First-principles data

reaction Rh(acac)(cod)* → Rh(CH3C(O)CHC(CH2)O)(cod)* + H* on Rh(111) precovered with 5.7 CO per nm², 1.57 nm² cell, acac: acetylacetonate, cod: 1,5-cyclooctadiene by rev-vdW-DF2 (remark: this method missed its lab check on clean surfaces' barriers; any barrier to entering the layer is left out) => apparent activation barrier, referenced to the gas-phase reactant -2.41 eV
the reaction (CH3)2NNH2* → N(CH3)2* + NH2* on Ir(111) precovered with 2.9 CH2CHCH2 per nm², 1.03 nm² cell by RPBE//rev-vdW-DF2 (remark: the layer rearranges into a higher form than its reference, and a lower one may exist; any barrier to entering the layer is left out) => apparent activation barrier, referenced to the gas-phase reactant 1.27 eV
HCOOH* dissociation to HCOO* + H* on N(CH3)2/Mo(110) with 4.5 N(CH3)2 species/nm², 1.12 nm² of surface per periodic cell by r2SCAN+rVV10//rev-vdW-DF2 (remark: the same calculation in rev-vdW-DF2 missed its lab check on clean surfaces' barriers; the barrier may be too high, as the path starts above the reactants' lowest state; the layer rearranges into a higher form than its reference, and a lower one may exist; any barrier to entering the layer is left out) => apparent activation barrier, referenced to the gas-phase reactant -0.68 eV
the reaction N2H4* → NH2NH* + H* on Ru(0001) precovered with 3.1 Me-amd per nm², 1.59 nm² cell, Me-amd: N,N'-dimethylacetamidinate by RPBE//rev-vdW-DF2 (remark: any barrier to entering the layer is left out) => apparent activation barrier, referenced to the gas-phase reactant 1.53 eV